First-principles data

ScInN2 (I41/amd), +0.75% biaxial strain in the (001) plane / PBEsol / V/N 12.0 A^3/atom
rubidium cesium arsenide (RbCs2As) (Fm-3m) / HSE06 / V/N 42.9 A^3/atom
HgTlInSnI4 (Cm) / MACE-MPA-0 (machine-learned potential) / V/N 42.1 A^3/atom
calcium lead fluoride (Ca3PbF8) (Pm-3m), +0.8% (001) biaxial strain / PET-OMAD-S (machine-learned potential) / V/N 14.4 A^3/atom
Ga4AlN4As (I-4m2), at 20 GPa / r2SCAN-L / V/N 11.8 A^3/atom
rhodium cobalt phosphide (RhCoP) (F-43m) / SCAN+rVV10 / V/N 12.4 A^3/atom
Ca-Mg-Cd compound CaMg2Cd3 (P4/mmm) / PBEsol / V/N 22.5 A^3/atom
Cr-Rh compound CrRh2 (Immm) / PBEsol (remark: not the ground state; doubtful) / V/N 12.8 A^3/atom